Calculations on the etch step *IrCl2 + *Cl → IrCl3(g) (the Ir is an adatom, and takes Cl from the terrace) on Ir(111) with 5.9 Cl per nm² on its terrace (1.02 nm² cell) with rev-vdW-DF2//r2SCAN+rVV10 (remark: not checked against measurements; the open-shell product is less sure) yield an Ea,overall (largest rise from any state to a later one, incl. desorption) of 4.28 eV. With r²SCAN, we obtain for an O atom (bonded to 1 In and 2 Zn; 2.55 Å from the defect) at an O vacancy holding one H (charge -1; as H on metal; the missing O was bonded to 1 In, 2 Ga and 1 Zn; nearest metals Ga at 1.7 Å, Ga at 1.7 Å, Zn at 1.9 Å, In at 2.6 Å and Ga at 3.2 Å) in amorphous indium gallium zinc oxide with an atomic ratio of In:Ga:Zn = 1:3:6 (remark: not checked against measurements; a learned potential made the glass; metals trap two of the electrons, and in HSE06 such forms are almost never as stable as charge +1; without the cell's charged background, about 0.2 eV higher per unit of positive charge; with the core hole its sign may differ) an initial-state O 1s core-level shift (CLS) from the mean O binding energy in the defect-free film of -0.83 eV and an O 1s binding energy shift without final-state effects, relative to the same atom in the absence of the defect of -0.39 eV. With rev-vdW-DF2, we obtain for an ordered monolayer of the phosphonic acid C12H11O3P (R-PO(OH)2 → RPO3H* + H*, R = biphenyl-4-yl, H* on a surface anion) on pristine (101) face of TiO₂ in the anatase structure (3.45 molecules per nm², 2 per cell) an avg. no. of bonds to substrate of 1.5 per molecule and a mean d(O_mol–Ti_surf) of 2.00 Å. Calculations on layered hexagonal (held flat) AlN with Y on 8.33% of the cation sites, with the dopants confined to every second basal plane (stress-free, Al44Y4N48 cell) with GGA-PBEsol (remark: not checked against measurements) yield an energy relative to the wurtzite phase of 210.0 meV per formula unit. Calculations on a phosphorus substitutional on oxygen (P_O) in low quartz (silica) (charge 0, spin 1/2, about C1 symmetry, nucleus: O with 2 Si at 1.61 Å, 3.08 Å from the atom with the most spin) with r2SCAN on HSE06 geometries yield a ¹⁷O quadrupolar coupling constant CQ of -5.35 MHz and an atomic spin population (Voronoi partitioning) of 0.027 electrons. Calculations on a freestanding (101)-oriented Hf₀.₅Zr₀.₅O₂ thin film 4 cation layers thick, cut from the ferroelectric orthorhombic Pca2_1 phase (polar axis c, Hf and Zr in alternate planes, with 1 × (F⁻ added on the positive face and O replaced by F on the negative face) per 37 Å² cell) with r2SCAN+rVV10 (remark: not checked against measurements) yield a mean bond length in cation plane 1 from the P+ surface of 2.053 Å, a mean bond length in cation plane 2 from the P+ surface of 2.156 Å, a mean bond length in cation plane 3 from the P+ surface of 2.147 Å and a mean bond length in cation plane 4 from the P+ surface of 2.022 Å. Calculations on the gas-phase dissociative electron attachment e⁻ + Zr(OH)2 → Zr(OH) + OH⁻ with PBE0-D3(BJ)//ωB97X-D3(BJ) (remark: not checked against measurements; a ground state's spin is unsure) yield a thermochemical reaction threshold ΔE(0 K) of 3.92 eV. With rev-vdW-DF2, we obtain for the F-transfer step from adsorbed SiH₂F to the Mo(110) surface, SiH₂F* → SiH₂* + F* (remark: not checked against measurements) an energy of reaction with all species adsorbed separately of 0.15 eV. With optB88-vdW//rev-vdW-DF2, we obtain for the surface reaction MoONCl₂(ads) → MoONCl(ads) + Cl(ads) on the Mo/N-terminated (001) plane of β-Mo₂N (remark: this method puts whole depositions too far uphill) an energy of reaction with all species adsorbed separately of -0.02 eV. With HSE06 (partly with r2SCAN force constants) + T-matrix and Boltzmann transport, we obtain for Mn on Al's site in wurtzite AlN (space group P63mc) (charge -1, 5 unpaired electrons, no free-carrier scattering, 1e20 defects/cm³) (remark: the same calculation in r2SCAN missed its lab check on dopants that give free carriers; the defect's scattering is probably a little low; leaves out scattering by the defect's spin or reorientation) a κ_lat perpendicular to c at 300 K of 173 W/m·K and a lattice contribution to the thermal conductivity in the c direction at 300 K of 167 W/m·K. With r2SCAN on r2SCAN+rVV10 geometries, we obtain for a freestanding (101̄0)-oriented film of wurtzite ZnO (P63mc, 6 cation layers thick) (2×1 cell, with 2 H2O taken up on each face per 34 Å² cell) (remark: not checked against measurements) a formation energy from bulk wurtzite (P63mc) and free H₂O molecules at 0 K of -36.4 meV per cation. Calculations on the gas-phase reaction PBr3 + NH3 → PBr2(NH2) + HBr with transition-state theory on ωB97M(2)//PBE0-D3(BJ) (remark: not checked against measurements; the barrier from the reactants' complex may be much higher) yield a log10(k′/s⁻¹), with k′ the pseudo-first-order rate constant at 100 Pa co-reactant and 200 °C of -0.6, a log10(k′/s⁻¹), with k′ the pseudo-first-order rate constant at 100 Pa co-reactant and 300 °C of 0.0 and a log10(k′/s⁻¹), with k′ the pseudo-first-order rate constant at 100 Pa co-reactant and 400 °C of 0.4. Calculations on the gas-phase dissociative electron attachment e⁻ + SiMe(OEt) → Si(OEt) + CH3⁻ with PBE0-D3(BJ)//ωB97X-D3(BJ) (remark: not checked against measurements) yield a thermochemical reaction threshold ΔE(0 K) of 3.13 eV. Calculations on subsurface interstitial H under the Ni-terminated δ-Ni2Si(100) surface (axes b < a < c, 1.9 H atoms/nm², most stable site up to 2.15 Å deep) with BEEF-vdW on rescaled rev-vdW-DF2 geometries (remark: the same calculation in rev-vdW-DF2 missed its lab check on pure metals; the clean slab may be magnetic) yield an E_abs = E(host + H) − E(host) − ½ E(H₂, gas) of 0.79 eV. Calculations on t-phase ZrO₂ (P42/nmc) with 3.12% Ba (cation-site basis) and 1.56% compensating O vacancies (O-site basis) (clamped to the polar phase's (001) plane at +1% biaxial strain, in its own lowest orientation, one quasi-random Zr31BaO63 cell) with r2SCAN+rVV10 (remark: this method missed its lab check; the tetragonal cell is distorted, and is tetragonal only on average) yield a total energy relative to the ferroelectric orthorhombic (Pca2_1) film of 30.5 meV per formula unit. Calculations on Ca1 Ga1 (space group No. 63) (r2SCAN structure, axes a < c < b) with r2SCAN + SOC + Boltzmann transport with a constant relaxation time (remark: the same calculation in r2SCAN missed its lab check on Hall coefficients for a constant mean free path; the lattice has imaginary phonons at 295 K in one or more functionals; so anisotropic that a polycrystal's value can lie far from the mean) yield an ordinary RH at 295 K (H ∥ a, low-field limit, negative if electron-like) of 7.65 ×10⁻¹⁰ m³/C, an initial slope dρ_H/dB of the ordinary Hall resistivity for B ∥ b at 295 K (negative if electron-like) of -1.73 ×10⁻¹⁰ m³/C, an ordinary Hall coefficient R0 in the low-field limit (T = 295 K, H ∥ c, negative for electrons) of -0.033 ×10⁻¹⁰ m³/C and a directional mean of the ordinary Hall coefficient for ωcτ ≪ 1 at 295 K (RH < 0 for electrons) of 1.96 ×10⁻¹⁰ m³/C. Calculations on an O atom (neighbours Ga at 1.87 Å (which has 5 O), Zn at 1.97 Å (4 O), In at 2.23 Å (5 O), In at 2.31 Å (6 O); 2.96 Å from the defect) at an O vacancy (charge 0; the missing O was bonded to 2 In and 2 Zn; nearest metals Zn at 1.6 Å, Zn at 1.7 Å, In at 1.9 Å, In at 2.6 Å and Ga at 3.4 Å) in amorphous indium gallium zinc oxide with an atomic ratio of In:Ga:Zn = 2:1:2 (1 eV broadening, energy scale calibrated to ZnO's measured peak) with r2SCAN with a full core hole (remark: not checked against measurements; a learned potential made the glass) yield a cross section at the 1st of 2 maxima in the O K-edge NEXAFS spectrum of 0.96 Mb and a peak absorption cross section at the oxygen K edge (2nd peak out of 2) of 1.13 Mb. With transition-state theory on ωB97M-V//PBE0-D3(BJ), we obtain for the gas-phase reaction HfCp2(OiPr)2 → HfCp2H(OiPr) + Me2CO (remark: not checked against measurements) a log10 k∞ (s⁻¹) at 200 °C of -10.6, a log10 k∞ (s⁻¹) at 300 °C of -6.4 and a log10 k∞ (s⁻¹) at 400 °C of -3.5. Calculations on an O atom (of a hydroxyl; neighbours In at 2.19 Å (which has 6 O), In at 2.20 Å (6 O); H at 0.965 Å; 0.97 Å from the defect) at interstitial H (charge +1; as a hydroxyl; nearest metals In at 2.7 Å, In at 2.7 Å, Ga at 2.9 Å, In at 3.6 Å and Ga at 4.0 Å) in a-InGaZnO₄ at a low density of 5.53 g/cm³ (1 eV broadening, energy scale calibrated to ZnO's measured peak) with r2SCAN with a full core hole (remark: such values missed their lab check; a learned potential made the glass) yield a X-ray absorption onset E_onset at the O K edge (0.25 Mb criterion) of 532.62 eV, a normalized first moment of the O K-edge XAS spectrum over 528–548 eV of 539.16 eV, an O K-edge XANES peak energy (peak 1 of 3) of 534.7 eV, an O K-edge absorption peak energy (2nd of 3 peaks) of 537.6 eV and an O K-edge XANES peak position (peak 3 of 3) of 539.7 eV. Calculations on NH adsorbed on Hf/N-terminated HfN(100) (1.03 nm² cell) with rev-vdW-DF2 (remark: the surface itself rearranges; the program warned about an electronic state) yield a work function at a coverage of 3.9 per nm² of 3.78 eV and a Bader net charge per adsorbed species (mean) at 3.9/nm² of -1.08 e. With r2SCAN with HSE06 band edges, we obtain for Ag on Zr's site in ZrO2 (space group Pca21) an E_ZPL (hole capture, initial charge -3) of 2.91 eV, a Franck–Condon shift for hole capture at charge -3 of 0.91 eV, an average vibrational quantum for hole capture by a center of charge -3 of 59 meV, a lower bound on the Huang–Rhys factor S for hole capture in charge state -3 of 15.4, a classical barrier for nonradiative hole capture in charge state -3 of 1.09 eV and a luminescence band width at 300 K for capture of a hole by the defect with charge -3 of 0.60 eV. With r2SCAN+rVV10 on rev-vdW-DF2 geometries, we obtain for an ordered monolayer of the silanetriol C4H12O3Si (O-H* + R-Si(OH)3 → O-Si(OH)2R* + H2O, R = butyl) on β-Si₃N₄(0001) substrate with 6.0 OH sites/nm² and 6.0 NH sites/nm² (2 molecules per nm², 1 per cell) (remark: not checked against measurements; the silanes aren't cross-linked) a reaction energy per molecule relative to the uncoated surface and gas-phase molecules (negative = favorable) of -0.94 eV. Calculations on NbS (space group P-6m2) with RPBE + Boltzmann transport with electron-phonon scattering (remark: the same calculation in r2SCAN missed its lab check) yield a ρa(295 K), phonon-limited of 25.2 micro-ohm cm, an electrical resistivity due to phonon scattering at 295 K, current along c of 14.1 micro-ohm cm, an electron-phonon resistivity ρe-ph at 295 K (inverse of the orientationally averaged conductivity) of 19.9 micro-ohm cm and a phonon-limited electron mean free path at 295 K, calculated as ρλ divided by the phonon-limited resistivity of 4.03 nm. With HSE06 on r2SCAN geometries, we obtain for an interstitial Cd atom in organosilicate glass (SiCOH) with 25% CH₂ bridges (charge 0, mean over cells) (remark: not checked against measurements; the glass is a bond-switching model; a saddle is unconfirmed) an activation barrier for moving 10 Å from the ground-state site of 1.20 eV.